Compound & Space group & System & Theory & Remark & Isotropic ⁶⁹Ga hyperfine coupling a [MHz] & Axial ⁶⁹Ga hyperfine coupling b (A∥ = a + 2b) [MHz] \\
\hline
wurtzite GaN & P63mc & vacancy of Ga, charge 0, spin 3/2, about C3v symmetry, nucleus: Ga with 4 N at 1.92 to 1.96 Å, 1.92 Å from the atom with the most spin, mean of 6 alike & r2SCAN on HSE06 geometries & the isotropic part lacks core polarization; in a test radical the isotropic part was over 25% off the all-electron value & -31.9 & -0.37 \\